zero-bias MIM junction of FE Hf0.5Zr0.5O2(001) (Pca2_1) with W(110) on both sides, 8 cation planes, ordered alloy, strained bcc tungsten electrodes, atomically sharp interfaces, single domain, cubic-fluorite-referenced polarization pointing from the bottom to the top electrode, one additional H atom between cation planes 1 and 2 from the bottom, areal density one per 79 Å², net charge zero / r2SCAN+rVV10 (remark: not checked against measurements) / defect formation energy of the additional H, from H2 at 0 K, without corrections: 0.95 eV / Bader electron transfer from the defect to the bottom electrode atoms: 0.21 / electrons transferred from defect to top-electrode atoms (Bader): 0.03 / Bader charge of the added H: 0.61 e